Computed values

With DFT-LDA, we obtain for Ti4NiPt3Ge4 [P-43m, No. 215] (remark: doubtful: it includes the strain energy of another functional's geometry) a mixing enthalpy with respect to F-43m TiPtGe and F-43m TiNiGe of 14.72 meV atom⁻¹.
With MS0, we obtain for Ti2NiPtGe2 [P-4m2, No. 115] a mixing enthalpy with respect to F-43m TiPtGe and F-43m TiNiGe of 22.64 meV atom⁻¹.